Computed values

Compound; Symmetry; Method; Cell volume per atom [A^3/atom]
Ra3SrZn2W2O12; R3m; r²SCAN; 13.7